Computed values

MgInSn4 in C2/m was studied in r²SCAN, where its distance between nearest tin atoms equals 3.03 Å, its NN In–Sn separation equals 3.08 Å and its NN Mg–Sn separation equals 3.09 Å.
NdCuSb2 in P4/nmm was studied in r²SCAN, where its Nd 5d PDOS per atom integrated over occupied states equals 2.3, its neodymium 5d band centre (filled states only, Fermi level at zero) equals -2.63 eV, its Cu 3d PDOS per atom integrated over occupied states equals 9.8, its copper 3d band centre (filled states only, Fermi level at zero) equals -3.13 eV, its Sb 5s PDOS per atom integrated over occupied states equals 1.6 and its antimony 5s band centre (filled states only, Fermi level at zero) equals -9.56 eV.
CsPbScI6 in P312 was studied in r2SCAN+rVV10, where its NN Sc–I separation equals 2.90 Å, its NN Pb–I separation equals 3.20 Å and its NN Cs–I separation equals 3.75 Å.
Ca4Pt7Ge6 in Im-3m was studied in r²SCAN, where its E_f equals -0.9 eV per atom.
Within r2SCAN+rVV10, K3Tl2Br5 in C2/m is found to have a Vzz(Tl) of -0.93 ×10²¹ V/m² and a (Vxx − Vyy)/Vzz at the Tl site of 0.43.
Ca3Pd3Sn8 in C2/m was studied in r²SCAN, where its Ca 3d contribution to N(EF) in states per eV per Ca atom equals 0.30, its Pd 4d contribution to N(EF) in states per eV per Pd atom equals 0.25, its Sn 5s contribution to N(EF) in states per eV per Sn atom equals 0.096 and its Sn 5p contribution to N(EF) in states per eV per Sn atom equals 0.38.
Hf3MnRu2 in P4/mmm was studied in r²SCAN, where its largest on-site spin moment (sphere-integrated) equals 2.70 μB.
Within r²SCAN, Zr4ZnC2S in P-6m2 is found to have a S 3p PDOS per atom integrated over occupied states of 4.6 and a sulfur 3p band centre (filled states only, Fermi level at zero) of -5.00 eV.
BaPd5Ga3 in Cmcm was studied in r²SCAN, where its ⟨q_Bader⟩(Ba) equals 1.32 e, its ⟨q_Bader⟩(Pd) equals -0.51 e and its ⟨q_Bader⟩(Ga) equals 0.41 e.
Within HSE06, La2CuAsS5 in Cmc21 is found to have a calculated minimum vertical gap between the valence and conduction bands of 1.65 eV and a calculated band-gap energy (incl. SOC) of 1.15 eV.
Within r2SCAN+rVV10, Ba2CuSi in R3m is found to have a C11 of 33.5 GPa, a C12 of -1.6 GPa, a C13 of 5.0 GPa, a C33 of 34.5 GPa, a C44 of 1.0 GPa and a C14 of 0.8 GPa.
Within r²SCAN, Mn2Pt5In in Pbam is found to have a N(EF) with SOC of 0.29 per eV per atom.
Within r2SCAN+rVV10, HgC2NH2I2 in P-1 is found to have an electron mass 6° off the [11−1] direction of 0.64 m_0, a me* at 19° from b of 3.4 m_0 and an electron mass 19° off the [111] direction of 15 m_0.
L21 Ni2MnSn was studied in r²SCAN, where its calculated E_gap equals 0.0 eV.
Ba2Ca4N in I4/mmm was studied in r²SCAN, where its E_f equals -0.3 eV per atom.
Ag2SnSe3 in Cmc21 was studied in r2SCAN+rVV10 shifted to the HSE06 gap, where its zero-frequency electronic refractive index equals 3.06, its ε_inf equals 9.34, its refractive index n (λ = 589 nm) equals 2.72, its static electronic birefringence equals 0.166, its birefringence value (Δn) at λ = 589 nm equals 1.012 and its absorption threshold for vertical transitions at α = 1 μm⁻¹ equals 0.71 eV.